Within PBEsol ΔSCF on r²SCAN+rVV10 geometries, a surface Ru atom (bonded to 6 Al and 4 Ru, and to Cl of the adsorbate; 0.1 Å above the adsorbate-free surface's top heavy atom; one of 2 alike) beside reacted BCl3 (split into BCl2 (on Ru) and Cl (on Al and Ru)) on clean RuAl(110) slab (adsorption density 1.00 nm⁻²) (remark: its lab check passed, but had no case like this; other products may be lower) is found to have a Ru 3d5/2 CLS relative to the substrate component of 0.00 eV.